First-principles data

famatinite-type In3GaAs4 [I-42m] by r²SCAN → heat of formation -0.40 eV/atom